1. LiTa3O8 in C2/c, (010) surface, ending in 2 O over 2 O and 2 Ta: r2SCAN filled surface states above valence top 0.39 eV, tensile surface stress averaged over directions -1.6 N/m
2. Rb2Se2 in P-62m, (10-10) surface, ending in Rb over 2 Se, Rb and Rb2Se2: r²SCAN+rVV10 filled surface states above valence top 0.58 eV, tensile surface stress averaged over directions -0.1 N/m
3. (120)-oriented orthorhombic Cu₂HgSiS₄ surface in Pmn2₁, top layer Si, then CuS: r2SCAN filled surface states above valence top 0.24 eV, tensile surface stress averaged over directions 0.0 N/m
4. (101)-oriented orthorhombic Ba₂ZnSe₃ surface in Pnma, top layer half a layer of Zn, then 2 Se: r²SCAN+rVV10 filled surface states above valence top 0.30 eV, tensile surface stress averaged over directions 0.7 N/m
5. (101̄1)-oriented trigonal CsSb(PO₄)₂ surface in P3̄, top layer half a layer of Cs, then O: r2SCAN filled surface states above valence top 0.57 eV, empty surface states below conduction bottom 0.15 eV, tensile surface stress averaged over directions 0.9 N/m
6. (110)-oriented orthorhombic zinc gallate surface in Imma, top layer half a layer of Ga, then ZnGaO₄: r2SCAN filled surface states above valence top 0.33 eV, tensile surface stress averaged over directions 0.4 N/m
7. (100)-oriented triclinic calcium magnesium pyrophosphate surface in P1̄, top layer O, then O: r2SCAN filled surface states above valence top 0.80 eV, tensile surface stress averaged over directions 1.2 N/m
8. Al2SiTe in I-42d, (101) surface, ending in half a plane of Al over Te: r²SCAN+rVV10 filled surface states above valence top 0.31 eV, empty surface states below conduction bottom 0.26 eV, tensile surface stress averaged over directions 2.2 N/m
9. (101)-oriented tetragonal perovskite SZO surface, top layer half a layer of SrO, then O: r2SCAN filled surface states above valence top 0.45 eV, tensile surface stress averaged over directions -0.5 N/m
10. (010)-oriented monoclinic manganese selenite surface in P2₁/c, top layer Se (out of SeO), then half a layer of Mn₂O₄, O (out of SeO), O, Mn, O, SeO, SeO, O, Mn, O and SeO: r²SCAN+U filled surface states above valence top 0.24 eV, tensile surface stress averaged over directions 0.0 N/m
11. inverse trirutile Cr2WO6 in P42/mnm, (110) surface, ending in 3 O over Cr4W2O6: r²SCAN+U filled surface states above valence top 1.13 eV, empty surface states below conduction bottom 0.17 eV, tensile surface stress averaged over directions 0.6 N/m
12. (110)-oriented orthorhombic gallium orthoarsenate surface in C222₁, top layer GaO, then O: r2SCAN filled surface states above valence top 0.20 eV, tensile surface stress averaged over directions -0.4 N/m
13. (001)-oriented tetragonal Ba₉Ge₄O surface in I4/m, top layer Ba₉Ge₄O, then Ba₉Ge₄O: r2SCAN filled surface states above valence top 0.10 eV, tensile surface stress averaged over directions 0.7 N/m
14. Na3MgHP2O8 in P-1, (101) surface, ending in half a plane of NaH over NaO: r2SCAN filled surface states above valence top 0.16 eV, tensile surface stress averaged over directions 0.7 N/m
15. (010)-oriented orthorhombic Ba₂TiS₄ surface in Pnma, top layer S, then Ba₂TiS₂: r²SCAN+rVV10 filled surface states above valence top 0.14 eV, tensile surface stress averaged over directions 0.0 N/m
16. (112̄0)-oriented trigonal ZnMnS₂ surface in P3m1, top layer ZnMnS₂, then ZnMnS₂: r2SCAN filled surface states above valence top 0.17 eV, tensile surface stress averaged over directions 0.2 N/m
17. AgMg2InSe4 in I-42m, (101) surface, ending in half a plane of Ag over Se: r²SCAN+rVV10 filled surface states above valence top 0.33 eV, tensile surface stress averaged over directions 0.0 N/m
18. Na4SnO4 in P-1, (010) surface, ending in O over O and 2 Na: r2SCAN filled surface states above valence top 0.84 eV, tensile surface stress averaged over directions -0.4 N/m
19. (010)-oriented orthorhombic Zn₂AlO₂N surface in Cmc2₁, top layer AlN, then Zn₂O₂: r2SCAN filled surface states above valence top 0.60 eV, tensile surface stress averaged over directions -1.5 N/m
20. (112)-oriented orthorhombic Cr₂SnTeO₈ surface in Cmmm, top layer 4 O, then Cr₂SnTe: r²SCAN+U filled surface states above valence top 0.47 eV, empty surface states below conduction bottom 0.18 eV, tensile surface stress averaged over directions 1.6 N/m
21. (101)-oriented scheelite-type potassium pertechnetate surface, top layer O, then O, Tc and O: r2SCAN filled surface states above valence top 0.38 eV, tensile surface stress averaged over directions 0.1 N/m
22. (010)-oriented columbite-type zinc metavanadate surface, top layer 2 O, then 4 O: r2SCAN filled surface states above valence top 0.22 eV, tensile surface stress averaged over directions -0.7 N/m
23. orthorhombic PbCrO(BO₃) in Pnma, (101) facet, top layer B, then Pb: r²SCAN+U filled surface states above valence top 0.66 eV, tensile surface stress averaged over directions 0.4 N/m
24. (111)-oriented monoclinic aluminium niobate surface in P2/c, top layer O, then O and O: r2SCAN filled surface states above valence top 0.25 eV, tensile surface stress averaged over directions 3.0 N/m